The reaction [C6H6N]* + GaCl3 → Cl* + [C6H6N]GaCl2 at a full inhibitor layer of aniline (bound by aniline + OH* → C6H6N* + H2O; 4.2 per nm²) on amorphous HfO2 surface bearing 6.7 OH groups per nm² (cell footprint 1.19 nm²) was studied in optB88-vdW//r²SCAN+rVV10 (remark: not checked against measurements; from a constrained structure, not a true saddle; one patch of a glass that a learned potential made; the top may be a constrained point on the way into the layer), where its apparent barrier (transition state vs. separated reactants) equals -0.18 eV. Within transition-state theory on optB88-vdW//r²SCAN+rVV10, the reaction [C4H7O]* + Ru(tmm)(CO)3 → [C4H7O]Ru(tmm)(CO)2* + CO (Ru(tmm)(CO)3 = tricarbonyl(trimethylenemethane)ruthenium) at a full inhibitor layer of butanal (bound by butanal → C4H7O* + ½ H2; 5.4 per nm²) on clean Pt(111) surface (10 Pa gas pressure, 1.67 nm² cell) (remark: not checked against measurements; from a constrained structure, not a true saddle; the reference layer relaxed to a lower form; with estimated vibrations) is found to have a log10 of the rate constant from the adsorbed state in s⁻¹ at 250 °C of -30.0.